Calculated properties

According to MACE-MPA-0 (machine-learned potential), AgAu<sub>3</sub>Hg<sub>4</sub>S<sub>4</sub> [P-1] has an atomic volume of 26.4 A^3/atom.
At the LDA level, MgPbSnS<sub>3</sub> [P3m1] shows a computed highest occupied to lowest unoccupied eigenvalue gap of 0.092 eV.
At the EAM (force field) level, TaNi<sub>5</sub>(100) [Cmmm] (9.0 Å slab) shows a surface formation energy of 2.01 J/m².
At the PBEsol level, a substitutional vanadium impurity at the titanium site (site 1 of 3) in Ti<sub>5</sub>RhPd<sub>4</sub> [P4/mmm] (1/20 substitution) (remark: doubtful) shows an electron spin polarization in an energy window around E<sub>F</sub> of -0.10 % and a net μ<sub>spin</sub> per cell of 0.511 Bohr magnetons.
At the PBEsol level, Ta<sub>5</sub>VFeIr [Pmm2] shows an atomic volume of 15.8 A^3/atom.
According to r²SCAN, Ti<sub>4</sub>Nb<sub>3</sub>C<sub>3</sub>N<sub>4</sub> [I4mm] has a lattice constant a of 3.086 Å and a unit-cell parameter c of 30.41 Å.
According to HISS, neutral Zn<sub>Pt</sub> in Pt<sub>2</sub>CuZn [I4/mmm] (supercell size: 32 atoms) has a density of electronic states g(E) within roughly 0.4 eV on either side of the Fermi level of 0.226 states/eV per atom.
According to HSE06, LaPdAg<sub>2</sub>In<sub>4</sub>(10-10) [R-3m] (4.0 Å slab) (remark: doubtful: it includes the strain energy of another functional's geometry) has a surface formation energy of 0.93 J/m².
At the PBEsol level, Al<sub>Zn</sub> in Lu<sub>2</sub>ZnO<sub>4</sub> [C2/m] (1/4 substitution) shows a net μ<sub>spin</sub> per cell of 0.945 Bohr magnetons and a largest local spin magnetic moment μ<sub>spin</sub> of 0.071 Bohr magnetons.
According to HISS, PdAgSn<sub>4</sub>(101) [P4/mmm] (11.4 Å slab) has a work function of 4.33 eV.
According to r2SCAN-L, Br<sub>O</sub> in alpha-AgGaO<sub>2</sub> [R-3m] (with 7.14% bromine) has a computed width of the largest electronic gap close to E<sub>F</sub> of 0.643 eV and a computed highest occupied to lowest unoccupied eigenvalue gap of 0.000 eV. Experimentally, undoped AgGaO2 (α, delafossite, R-3m) has a band gap of 2.38 eV.
According to HSE06, CsRbHOCl(010) [Cm] (8.6 Å slab) has a computed energy gap of 4.11 eV.
According to PBEsol+DMFT, V<sub>2</sub>Pd(100) [P4/nmm] (5.9 Å slab) has a largest persistent d-electron local moment in the paramagnet of 2.393 Bohr magnetons and a largest unscreened (instantaneous) d-shell local moment of 2.871 Bohr magnetons.
According to r²SCAN, FeCoPd<sub>2</sub>As<sub>2</sub> [P-4m2] (remark: doubtful) has an atomic volume of 14.2 A^3/atom.
At the MACE-MPA-0 (machine-learned potential) level, Pd<sub>Pt</sub> (site 3 of 5) in Mg<sub>3</sub>CrPt<sub>12</sub> [P4/mmm] (1/24 substitution) shows an energy of substitution of 0.10 eV.
At the HSE06 level, neutral V<sub>Ba</sub> in BaSr [P6<sub>3</sub>/mmc] (in the barium-rich limit, using a cell of 36 atoms) (remark: doubtful: it includes the strain energy of another functional's geometry) shows an E<sub>f</sub> of 1.01 eV.
According to PBEsol, Mg<sub>4</sub>Zr<sub>4</sub>Pd<sub>3</sub>AuIn<sub>4</sub> [P-43m] has a ΔE<sub>mix</sub> vs. F-43m MgZrPdIn and F-43m MgZrAuIn of -2.859 meV per atom.
According to PBEsol, the neutral V_Rb defect (7-fold site) in glaserite-type Rb₃LuP₂O₈ (42-atom cell, from the pure elements) has an E<sub>f</sub> of 4.14 eV.
At the PBEsol level, S<sub>O</sub> (site 2 of 3) in alpha-BaZrP<sub>2</sub>O<sub>8</sub> [C2/m] (1/32 substitution) shows an energy of substitution of 2.75 eV.
At the LDA level, VRhSb(110) [F-43m] (4.2 Å slab) shows a magnetic moment of 0.35 μ_B/atom.
At the AM05 level, MgAg5Ga6 [C2/m] shows a density of electronic states g(E) within roughly 0.4 eV on either side of the Fermi level of 0.337 states/eV per atom.
At the PBEsol level, Sb substituting for Bi in Nb3Bi [Pm-3n] (1 in 8) shows a density of electronic states g(E) within roughly 0.4 eV on either side of the Fermi level of 0.666 states/eV per atom.
At the r²SCAN level, Ir<sub>5</sub>Rh<sub>4</sub>(001) [Immm] (17.1 Å slab) shows a mean NN distance of 2.667 Å, a film thickness t from the outermost nuclear positions of 15.15 Å and a closest atom–atom distance of 2.626 Å.
According to HSE12s, the (101) surface of TaPd5Al4 [P4/mmm] (5.8 Å film) has a density of electronic states g(E) within roughly 0.2 eV on either side of the Fermi level of 0.444 states/eV per atom.